Simulation summary

crystal	symmetry	functional	result
BaCrMoTe4	Pnma, #62	r2SCAN	crystal density 6.40 g/cc; cohesive energy 3.65 eV per atom
CsRaLaMoO6	F-43m, #216	HSE06	HSE06 Young's modulus 77 GPa; shear modulus (HSE06) 28 GPa; B 105 GPa